Computed values

1. Zr$_{36}$WAl$_{17}$C$_{18}$ (space group No. 187): r2SCAN formation energy -0.7 eV per atom
2. NaLuW$_{2}$O$_{8}$ (space group No. 82): DD-r²SCANH with spin-orbit coupling calculated band gap 6.4 eV
3. Ca15Ti15Tc2O48 (space group P1): r2SCAN bulk modulus 178 GPa
4. NiFe5O9 (space group P-1): r²SCAN+U volume 10 Å³ per atom